When P8Se11S (space group P1) is calculated with r2SCANh, the computed bandgap is 2.6 eV. We ran HSE12 on Al2TeSe2 (space group P1) (lattice parameters set to Ga2TeSe2 values) and found that its computed bandgap is 3.2 eV. We ran HSEsol on ReNb2TaS8 (space group P-6m2) and found that its computed bandgap is 0.0 eV. We ran SCAN on NbTaO5 (space group Immm) and found that its computed bandgap is 2.2 eV. We ran DD-RSH-CAM on CuInSiTe4 (space group I-4) and found that its computed bandgap is 2.0 eV. We ran r2SCAN+rVV10 on In5BAs6 (space group Pm) and found that its computed bandgap is 0.0 eV. We ran DFT-HSE06 on Sr2PbB3P3O15 (space group C2) (+1% uniaxial strain along [100]) and found that its computed bandgap is 6.7 eV. We ran revTPSS on ZrAgNO (space group P4/mmm) (at a pressure of 2.5 GPa) and found that its computed bandgap is 0.0 eV.